DFT results

When TaMoN (P4/nmm) (+0.8% uniaxial strain along [100]) is calculated with PBE, the N(E) within ~0.2 eV of EF is 0.263 states/eV per atom, the energy relative to the unstrained structure is 1.053 meV per atom and the uniaxial normal stress (compression negative) is 3.431 GPa.